PET-OMat-S (machine-learned potential) run on Sn5SiGe6 (space group P3m1) finished: shear modulus (Hill average) = 29.95 GPa, Young's modulus (Hill average) = 74.03 GPa, elastic constant C11 = 92.24 GPa, elastic constant C12 = 27.81 GPa, elastic constant C13 = 20.24 GPa, elastic constant C33 = 99.40 GPa
SevenNet-l3i5 (machine-learned potential) run on Fe5Ni3B4 (space group Pm) finished: shear modulus (Hill average) = 92.84 GPa, Young's modulus (Hill average) = 241.6 GPa, highest zone-centre vibration of the computed cell = 544.8 cm⁻¹, energy of mixing from Ni2B and Fe2B in the I4/mcm structure = 66.28 meV/atom
MACE-MPA-0+D3(BJ) (machine-learned potential) run on Sn4S3O5 (space group P1) finished: shear modulus (Hill average) = 29.99 GPa, Young's modulus (Hill average) = 79.42 GPa, highest zone-centre vibration of the computed cell = 602.2 cm⁻¹, energy of mixing from SnO2 and SnS2 in the Pbcn structure = 165.0 meV/atom, Poisson's ratio (Hill average) = 0.324, longitudinal speed of sound in a polycrystal = 4.453 km/s
PET-OMAD-S (machine-learned potential) run on Ti6BGa2 (space group P-62m) finished: shear modulus (Hill average) = 70.38 GPa, Young's modulus (Hill average) = 177.6 GPa, elastic constant C11 = 217.2 GPa, elastic constant C12 = 64.74 GPa, elastic constant C13 = 97.39 GPa, elastic constant C33 = 167.4 GPa
MACE-MPA-0 (machine-learned potential) run on GeSi2C2Sn (space group P3m1) finished: shear modulus (Hill average) = 34.78 GPa, Young's modulus (Hill average) = 93.87 GPa, elastic constant C11 = 153.8 GPa, elastic constant C12 = 75.39 GPa, elastic constant C13 = 72.98 GPa, elastic constant C33 = 188.4 GPa
rigid-ion Morse (force field) run on Co2TiSnO6 (space group R3) finished: shear modulus (Hill average) = 66.24 GPa, Young's modulus (Hill average) = 172.9 GPa, elastic constant C11 = 296.8 GPa, elastic constant C12 = 116.7 GPa, elastic constant C13 = 73.88 GPa, elastic constant C33 = 230.0 GPa
MACE-MPA-0 (machine-learned potential) run on BaAgCuO2 (space group C2/c) finished: shear modulus (Hill average) = 15.66 GPa, Young's modulus (Hill average) = 42.63 GPa, Poisson's ratio (Hill average) = 0.361, longitudinal speed of sound in a polycrystal = 3.409 km/s, transverse speed of sound in a polycrystal = 1.590 km/s, elastic Debye temperature = 202.4 K
PBE run on CdZnO2 (space group P-4m2) (remark: doubtful) finished: shear modulus (Hill average) = 26.56 GPa, Young's modulus (Hill average) = 73.70 GPa, elastic constant C11 = 157.7 GPa, elastic constant C12 = 64.28 GPa, elastic constant C13 = 100.7 GPa, elastic constant C33 = 134.1 GPa